First-principles data

| Compound | Space group | Case | Functional | Remark | Result |
|---|---|---|---|---|---|
| clean (0001) surface of ruthenium | - | F atom (bonded to 3 Ru of the surface) of reacted SF4 (split into F3S (on Ru) and F (on Ru)), adsorbate coverage of 0.99 per nm² | PBEsol ΔSCF on r2SCAN+rVV10 geometries | not checked against measurements; other products may be lower | ΔE_B(F 1s) + Φ(adsorbate-free surface), relative to the average over 4 F bonded to S in gaseous SF4 -5.47 eV |
| silylation channel of the gas-phase Ti(CH3)Cl3 + SiH2Cl2 reaction leading to Ti(SiHCl2)(CH3)Cl2 + HCl | - | - | transition-state theory with Eckart tunneling on ωB97M-V//ωB97X-D3(BJ) | not checked against measurements | log10 of the bimolecular rate constant in cm³/(molecule·s) at 100 °C (high-pressure limit) -42.0; log10 of the bimolecular rate constant in cm³/(molecule·s) at 200 °C (high-pressure limit) -36.3; log10 of the bimolecular rate constant in cm³/(molecule·s) at 300 °C (high-pressure limit) -32.6; log10 of the bimolecular rate constant in cm³/(molecule·s) at 400 °C (high-pressure limit) -29.9 |
| hydroxylated α-Al2O3(0001) (15.3 bridging OH/nm²) | - | band of the O-H stretch of weakly hydrogen-bonded OH bonded to two Al (2 modes per cell) at the reacting site after the step O-H* + HfCl4 → O-HfCl3* + HCl, in-plane cell area of 1.4 nm² | rev-vdW-DF2 | the product may have lower forms | average bond length for the stretching mode 0.976 Å |
| IrAl | Pm-3m | random distribution of Ti on the Al sublattice, 12% of Al sites, equivalent to 6.1 per 100 total lattice sites, no thermal vibrations, isotropic average | LDA + Kubo-Greenwood on PBEsol geometries | over 15% unsure, as the sampled cells differ; spin-orbit coupling, which is left out, would probably raise it; a cell changed shape, which a film might not allow | ρ_res 71.3 uOhm cm; specific residual resistivity of the defects ρ_0/c 12 μΩ cm per % of sites |